Computed values

DD-RSH-CAM gives a molybdenum interstitial defect in gallium aluminum nitride (GaAl₇N₈) (Cm) (ordered phase of the alloy) (remark: a lower state may be missing; this method missed its lab check on levels) a ZPL position for hole capture by a center of charge +1 of 3.25 eV, a lattice relaxation energy for hole capture by the +1 charge state of 0.65 eV, an average phonon energy ⟨ħω⟩ for hole trapping at a defect of charge +1 of 87 meV, a lower bound on the HR factor for hole capture at charge +1 of 7.5, a classical barrier ΔE_b for non-radiative hole capture in the +1 charge state of 2.59 eV and an emission peak energy for radiative hole capture in charge state +1 of 2.60 eV.
DD-RSH-CAM gives scandium replacing hafnium in HZO (HfZrO₄) (Cmmm) (remark: a lower state may be missing; this method missed its lab check on levels) a 0–0 transition energy for electron capture starting from charge state 0 of 5.03 eV, a structural relaxation energy after a defect of charge 0 captures an electron of 1.63 eV, an average phonon energy for electron capture in charge state 0 of 51 meV, a lower limit on the Huang–Rhys factor for electron capture by a center of charge 0 of 32.0, a classical activation energy for non-radiative electron capture by a centre of charge 0 of 1.77 eV and an emission peak energy for radiative electron capture in charge state 0 of 3.40 eV.